DFT results

formula; symmetry; functional; result
tetragonal Ca5La; P4/mmm; r²SCAN; "interband ε2 (0.5 eV) 90; interband ε2 (0.75 eV) 38; interband ε2 (1 eV) 24; interband ε2 (1.25 eV) 19; interband ε2 (1.5 eV) 13; interband ε2 (2 eV) 6.0"
trigonal La6ZnGe2S14; P3; r²SCAN shifted to the HSE06 gap; "refractive index at 589 nm (across c) 2.68; refractive index at 589 nm (along c) 2.67"
SmCuTeS; Pbca; r²SCAN shifted to the HSE06 gap; "refractive index at 589 nm (along a) 3.65; refractive index at 589 nm (along b) 3.58; refractive index at 589 nm (along c) 3.74"
C12H12Cl2CuN4O10; P-1; r²SCAN+rVV10; "electron density of states mass 17 m_e; effective density of conduction states at 300 K 1.8e+21 per cm³; distance to the next conduction band of its spin 0.49 eV; distance to the conduction bottom of the other spin 0.48 eV; hole density of states mass 16 m_e; effective density of valence states at 300 K 1.5e+21 per cm³"